DFT results

PBEsol (partly with r2SCAN force constants) + T-matrix run on Ge, substitutional chromium atom, -1 charge state with 3 unpaired e⁻ (remark: not checked against measurements; leaves out scattering by the defect's spin or reorientation; from a small supercell, whose images affect the defect strongly; the host's gap nearly or wholly closes in this functional) finished: phonon frequency at the scattering resonance = 1.0 THz
DFT (r2SCAN) run on K3Au5Tl [Imma], r2SCAN structure, axes a < c < b finished: areal ballistic conductance for transport normal to the (111) plane = 0.210 ×10¹⁵ S/m²
CCSD(T)//ωB97X-D3(BJ) run on gas-phase dissociative ionization e⁻ + In(vinyl) → In + C2H3⁺ + 2 e⁻ (remark: not checked against measurements) finished: thermochemical threshold at 0 K = 11.21 eV
r2SCAN+rVV10 run on Si-doped polar orthorhombic ZrO2 (Pca2₁) with Si on 6.25% of cation sites, (111) film, 0% biaxial strain, one Zr30Si2O64 SQS finished: mean atomic charge of Si from Bader analysis = 3.30 e, mean atomic charge of Zr from Bader analysis = 2.69 e, mean atomic charge of O from Bader analysis = -1.36 e
r2SCAN-D4/SMD//B3LYP-D4 with no outer waters and a literature proton hydration energy run on the aqueous equilibrium [YCl2(H2O)6]⁺ ⇌ [YCl2(OH)(H2O)4] + H2O + H⁺ (remark: the same calculation in ωB97M-V/SMD missed its lab check; the method's mean absolute error on like measurements is 4.0 log units) finished: pKa value at 25 °C = 9.3
ωB97M-V//ωB97X-D3(BJ) run on gaseous SeOCl2, name: dichlorooxoselenium finished: energy of the relaxed cation relative to the cation at the neutral geometry = -0.25 eV, ΔE for anion relaxation from the neutral equilibrium structure = -1.93 eV
DFT (r2SCAN) run on single Cl-for-O substitution in an amorphous oxide with cation composition In:Ga:Zn = 2:2:1, charge -1, as a chloride ion, with two electrons trapped near it, with Cl bonded to Ga at 2.29 Å, In at 2.67 Å, Ga at 2.70 Å (remark: a learned potential made the glass; in a larger cell the conduction band may take its electrons) finished: harmonic frequency of the defect's highest localized mode with the host clamped = 280 cm-1, atoms-in-molecules (AIM) charge on that chlorine atom = -0.68 e
ωB97X-D3(BJ) (ωB97X-V for some structures) run on gas-phase reaction MoCl5 + SiH3NHSiH3 → Mo(N(SiH3)2)Cl4 + HCl, second reactant: a molecular model of an imide bridge; surface modeled: silicon nitride finished: activation entropy ΔS‡ at 298 K and 1 bar for the doublet pathway from isolated reactants = -205.5 J/(mol K), ΔZPE‡ (doublet, relative to separated reactants) = -8.0 kJ mol⁻¹
r2SCAN on r2SCAN+rVV10 geometries run on polar o-phase (Pca21) ZrO2 (001) film with 6 layers of metal ions and vacuum on both sides, polar direction c, O → 2 F exchanges at a density of 2 per 27 Å² per surface, face signs follow the as-cut polarization (remark: not checked against measurements; the film left that phase as it relaxed, and what it became depends on the search) finished: surface excess energy per unit area, averaged over the top and bottom surfaces and referenced to the crystal and free HF and H2O at 0 K = -1.590 J m⁻², E_rel w.r.t. bulk monoclinic P21/c, HF(g) and H2O(g) at 0 K = -391.6 meV per cation, vacuum level offset ΔE_vac (positive polar face minus negative polar face) = 0.00 eV
PBEsol on HSE06 geometries run on Si, complex formed by the hydrogen interstitial and a substitutional gold atom, charge 0, spin 1, about Cs symmetry, nucleus: Si with 3 Si at 2.33 to 2.35 Å and 1 Au at 2.48 Å, 2.48 Å from the atom with the most spin, mean of 2 alike (remark: the ground state is unsure) finished: net spin within the atom's Voronoi cell = 0.218 electrons
DFT-PBEsol run on Ru-Al compound RuAl [Pm-3m, No. 221], titanium substituting for aluminum (remark: not checked against measurements) finished: relative formation energy of Ti (most stable site = 0) under extreme Ru-rich conditions, at which a native defect forms at no energy cost = 0.00 eV, relative formation energy of Ti (most stable site = 0) under extreme Al-rich conditions, at which a native defect forms at no energy cost = 0.00 eV, E_f − E_f,min for Ti sites at mid-range chemical potentials = 0.00 eV
B2GP-PLYP-D3(BJ)//ωB97X-D3(BJ) run on dissociative electron ionisation of isolated ZnCl(OSiH3) (products: ZnCl, rearranged SiH3O⁺, 2 e⁻) (remark: not checked against measurements) finished: thermochemical threshold at 0 K = 10.55 eV
PBEsol on r2SCAN geometries run on TiN [Fm-3m], interstitial Pd (remark: not checked against measurements) finished: solution energy of Pd relative to bulk Pd = 10.26 eV
transition-state theory on r2SCAN+rVV10 run on methylated a-SiO2 slab modeling SiOCH, bearing 2.8 Si-CH3 groups and 1.4 OH groups per nm², reaction O-H* + RuCpEt(CO)2 → O-Ru(C5H5)(CO)2* + C2H6 (RuCpEt(CO)2 = dicarbonyl(cyclopentadienyl)(ethyl)ruthenium), supercell area 1.45 nm², p_gas = 10 Pa (remark: this method missed its lab check on sticking probabilities; a lower path may exist; one patch of a glass that a learned potential made; the slab may have a lower form; with estimated vibrations) finished: lg(r_net / s⁻¹) per site, competing pathways excluded, T = 150 °C = -11.3, lg(r_net / s⁻¹) per site, competing pathways excluded, T = 250 °C = -9.4, lg(r_net / s⁻¹) per site, competing pathways excluded, T = 350 °C = -8.1, lg(r_net / s⁻¹) per site, competing pathways excluded, T = 450 °C = -7.1
r2SCAN+rVV10 run on SiF4 on amorphous Si3N4 bearing NH2 and NH at 4.3 and 4.3 per nm², respectively, not dissociated, surface concentration 0.86E14 cm-2 (remark: one small patch, and a learned potential made the glass; the surface is metastable, as it has a lower form; at best metastable, as a reacted form is lower in r2SCAN+rVV10) finished: total Bader charge summed over the adsorbate atoms, net of nuclear charge = -0.12 e, shift in the local vacuum level above the surface upon adsorption = 0.97 eV
PBE0-D3(BJ) run on gaseous W(CH3)6 finished: shortest center-to-ligand W-C bond length = 2.118 angstrom, longest W-C bond length from the central atom to a ligand = 2.168 angstrom, IAO atomic charge at the W centre = 1.52 e, atoms-in-molecules (AIM) charge of the central W = 2.17 e
rev-vdW-DF2 run on MoOCl adsorbed on Si-terminated hexagonal MoSi2(10-11) finished: shortest Mo-Mo bond length at the adsorbate/surface interface = 2.38 angstrom, d_min(Mo–Si), adsorbate Mo to surface Si = 2.42 angstrom, d_min(Cl–Si), adsorbate Cl to surface Si = 2.39 angstrom, d_min(O–Si), adsorbate O to surface Si = 1.70 angstrom, d_min(O–Mo), adsorbate O to surface Mo = 2.18 angstrom, intra-adsorbate Mo–Cl bond length = 2.50 angstrom
transition-state theory on r2SCAN+rVV10 run on clean (0001) surface of ruthenium, reaction HfCp(NMe2)3 → C11H22HfN3* + H* (by C-H scission; HfCp(NMe2)3 = (cyclopentadienyl)tris(dimethylamido)hafnium) at a full inhibitor layer of diethyl sulfide (bound by Et2S → C2H5S* + C2H5*; 2.5 per nm²), supercell area 1.57 nm², p_gas = 10 Pa (remark: not checked against measurements; an unconfirmed saddle; the inhibitors move aside, over an unknown barrier; with estimated vibrations) finished: Arrhenius activation energy of the surface reaction starting from the adsorbed state at 250 °C = 0.96 eV, log10 of the pre-exponential factor for the reaction from the adsorbed state in s⁻¹ at 250 °C = 8.4, log10(k/s⁻¹) from the adsorbed state at 250 °C = -0.9, base-10 logarithm of the reverse rate coefficient in s⁻¹ at 250 °C = 11.0, base-10 logarithm of the reactive sticking coefficient, 250 °C = -12.4
transition-state theory on rev-vdW-DF2//r2SCAN+rVV10 run on clean (0001) surface of cobalt, reaction MoCl5 → MoCl5* (between the inhibitors) at a full inhibitor layer of acetic acid (bound by AcOH → C2H3O2* + ½ H2; 6.8 per nm²), less one molecule per cell,, supercell area 1.47 nm², p_gas = 10 Pa (remark: not checked against measurements; from a constrained structure, not a true saddle; other bonds change too; the inhibitors move aside, over an unknown barrier; the top may be a constrained point on the way into the layer; with estimated vibrations) finished: base-10 logarithm of the reverse rate coefficient in s⁻¹ at 400 °C = 5.9
PBEsol on r2SCAN+rVV10 geometries run on two Sc atoms substituting for Al, paired, at the 180° domain wall on (10-10) in wurtzite AlN, zigzag inversion domain boundary IDB*, charge state 0, defect at fractional coordinates (0.333, 0.667, 0) and (-0.333, 0.333, 0.5) of the non-polar parent cell, one defect per 93 Å² of wall (remark: not checked against measurements) finished: energy of attraction between the defect and the domain wall (negative if they repel) = 0.066 eV, magnitude of the energy change of the defect from one domain to the other = 0.001 eV
DFT (r2SCAN) run on W(001)/Hf0.5Zr0.5O2/W(001) heterostructure with Hf0.5Zr0.5O2 in the orthorhombic phase, W atom (bonded to 1 O at 2.00 Å and 9 W at 2.65 to 3.32 Å; in the electrode's outer plane that the polarization points away from) in a stack (remark: one small model of the interface) finished: ground-state QTAIM charge of W = 0.36 e
transition-state theory on r2SCAN+rVV10 run on clean (110) surface of tungsten, reaction CoCp(CO)2 → Co(C5H5)(CO)* + CO* (CoCp(CO)2 = dicarbonyl(cyclopentadienyl)cobalt), supercell area 1.13 nm², p_gas = 10 Pa (remark: this method missed its lab check on sticking probabilities; an upper limit; no saddle was found; the adsorbed molecule has a nearly broken bond) finished: lg(r_net / s⁻¹) per site, competing pathways excluded, T = 150 °C = 4.3, lg(r_net / s⁻¹) per site, competing pathways excluded, T = 250 °C = 4.2, lg(r_net / s⁻¹) per site, competing pathways excluded, T = 350 °C = 4.2, lg(r_net / s⁻¹) per site, competing pathways excluded, T = 450 °C = 4.2
r2SCAN-D4//ωB97X-D3(BJ) run on the gas-phase dissociative electron attachment e⁻ + ZrF2(OH) → ZrF(OH) + F⁻ (remark: not checked against measurements; a ground state's spin is unsure) finished: thermochemical threshold at 0 K = 3.64 eV
DD-PBE0 run on peroxide defect (q = +2) formed by hole self-trapping in amorphous In-Ga oxide with In:Ga = 2:1, on atoms at most a few Å from an O site at the VB maximum, starting In–O bond distances 2.02/2.07/2.14 Å (remark: a learned potential made the glass; not checked against measurements, and a related check on crystals missed; one site in one model) finished: charge-state transition level (+2/0) under the CBM = 1.75 eV, charge-state transition level (+2/0) referenced to the VBM = 1.56 eV